Calculated properties

Calculations on N on O's site in a stack of orthorhombic Hf0.5Zr0.5O2 between TiN(111) electrodes with 5.6 more O per nm² (1.5 Å from the electrode's outer plane at interface 1, at a site bonded to 2 Hf + 3 Ti, 6.3×10¹³ per cm²) with HSE06 (remark: one site in one model; run without spin; only its sign was checked against measurements) yield a ΔΦ$_e$, positive for increasing effective work function of 0.12 eV.
With LAK, we obtain for the Mg_Al substitutional defect in an Mo(110)/amorphous Al$_2$O$_3$/Mo(110) metal-insulator-metal stack (2.9 Å from the electrode's outer plane at interface 1, at a site bonded to 4 O, 8.9×10¹³ per cm²) (remark: one site in one model; includes another atom's leaving its site; includes a wider rearrangement of the stack; another form of the defect shifts it differently; only its sign was checked against measurements) a ΔΦ$_e$, positive for increasing effective work function of -0.20 eV.
Calculations on O-vacancy defect in a sandwich of W(110), amorphous HfO$_2$ and W(110) (1.2 Å from the electrode's outer plane at interface 1, at a site bonded to 1 Hf + 3 W, 8.8×10¹³ per cm²) with HSE06 (remark: one site in one model; only its sign was checked against measurements) yield a ΔΦ$_e$, positive for increasing effective work function of 0.08 eV.
With PBEsol, we obtain for La substituting for Hf in a TaC(001)/monoclinic HfO$_2$(001)/TaC(001) stack (2.6 Å from the electrode's outer plane at interface 1, at a site bonded to 1 C + 5 O, 7.5×10¹³ per cm²) (remark: one site in one model; includes another atom's leaving its site; another form of the defect shifts it differently; only its sign was checked against measurements) a ΔΦ$_e$, positive for increasing effective work function of 0.33 eV.